Calculated properties

With r²SCAN+rVV10, we obtain for Rb2LiNbSe4 in Fddd a calculated band gap of 1.95 eV. With r²SCAN, we obtain for Rh2Ba in No. 227 a bulk modulus of 105 GPa. Calculations on In2ZnTe4 in No. 82 with HSE06+D3 yield a formation energy of -0.43 eV per atom. Calculations on a (01-12)-oriented GaCr2V3 surface in No. 164 (spin polarization neglected) with GGA-PBEsol yield a surface energy of 2.83 J/m².